At the transition-state theory with Eckart tunneling on PW6B95-D3(BJ)//ωB97X-D3(BJ) level, the gas-phase oxidative addition RhCp + NH3 → RhH(NH2)Cp (remark: the same calculation in ωB97M-V missed its lab check on rates; needs a change of spin, so may be far slower; may be far slower at low pressure) shows a log10 of the triplet-channel high-pressure limiting rate coefficient in cm³ molecule⁻¹ s⁻¹ at 100 °C of -15.5, a log10 of the triplet-channel high-pressure limiting rate coefficient in cm³ molecule⁻¹ s⁻¹ at 200 °C of -14.9, a log10 of the triplet-channel high-pressure limiting rate coefficient in cm³ molecule⁻¹ s⁻¹ at 300 °C of -14.4 and a log10 of the triplet-channel high-pressure limiting rate coefficient in cm³ molecule⁻¹ s⁻¹ at 400 °C of -14.1. According to B2GP-PLYP-D3(BJ)//ωB97X-D3(BJ), gaseous (SiMe2OMe)2O (name: 1,3-dimethoxytetramethyldisiloxane) has a first vertical ionization energy of 10.13 eV. According to transition-state theory on optB88-vdW//r2SCAN+rVV10, the reaction MoCl5 → MoCl4* + Cl* at a full inhibitor layer of acetylacetone (enol) (bound by Hacac → C5H7O2* + ½ H2; 3.4 per nm²) on pristine (100) surface of TiN (cell footprint 1.78 nm², gas pressure set to 10 Pa) (remark: not checked against measurements; a product has no bond to the surface, and might desorb; each molecule is taken to wait as the bound ion; with estimated vibrations) has a log10 of the backward rate constant (s⁻¹) at 400 °C of 5.1. According to r2SCAN, an extra Mo atom in amorphous TiO2 (charge +6, mean over cells) (remark: not checked against measurements; a learned potential made the glass; a saddle is unconfirmed; a lower path may be missing) has an overall barrier to travel 10 Å from the most stable position of 5.70 eV. According to LAK with a full core hole on r2SCAN geometries, an O atom (neighbours Ga at 1.90 Å (which has 5 O), Ga at 2.01 Å (5 O), Ga at 2.07 Å (5 O), In at 2.26 Å (6 O)) in amorphous In-Ga oxide (In:Ga = 1:1) (defect-free, quenched sample 1, 1 eV broadening, energy scale calibrated to ZnO's measured peak) (remark: such values missed their lab check; a learned potential made the glass) has a X-ray absorption onset E_onset at the O K edge (0.25 Mb criterion) of 532.46 eV, a spectral centroid E_c of the oxygen K-edge absorption in the range 528 to 548 eV of 538.88 eV, an energy of the 1st of 5 peaks in the oxygen K-edge X-ray absorption spectrum of 534.5 eV, an O K-edge photoabsorption peak location (no. 2 of 5) of 536.5 eV, an O K-edge XAS peak energy E_peak (3rd of 5) of 538.9 eV and a position of the 4th of 5 absorption peaks at the O K edge of 540.8 eV. According to rev-vdW-DF2, CCN/t-MoSi2(112) (Si-terminated) has a total net Bader charge summed over the adsorbate atoms of -2.28 e, a work-function difference between the surface with and without the adsorbate, one adsorbate per 1.24 nm² of 0.23 eV and a highest harmonic wavenumber of the adsorbate of 1703 cm^-1. According to ωB97M-V/SMD//B3LYP-D4 with 12 explicit outer waters, the aqueous half-reaction [CuF2(H2O)4] + e⁻ ⇌ [CuF2(H2O)2]⁻ + 2 H2O (remark: the method's mean absolute error on like measurements is 0.19 V; a structure keeps a stray imaginary mode) has a standard electrode potential vs SHE of 0.01 V. At the r2SCAN level, P21/c Hf0.5Zr0.5O2 co-doped with 3.12% Y and 3.12% Ga on the cation sublattice, charge-compensated by vacancies on 1.56% of O sites (unstressed, disorder represented by a single Hf15Zr15YGaO63 quasirandom cell) (remark: not checked against measurements) shows a relative energy (polar Pca2_1 phase = 0) of -48.5 meV per formula unit.